Simulation summary

orthorhombic Al4As3N (Pmm2) | HSE03 | computed energy band gap 0.00 eV
monoclinic GeMg4S2Te3 (Cm) | r2SCAN | average Te-site bond length (6 nearest neighbors) 2.964 Å
tetragonal FeTa5 (P4/mmm), (100) plane strained biaxially by -2.4% | EAM (force field) | lowest optical phonon frequency at Γ (imaginary shown as negative) 58.45 cm^-1
hexagonal AuFeP2Sr2 (P-6m2) | PBEsol+SOC (remark: not the ground state) | computed energy band gap 0.00 eV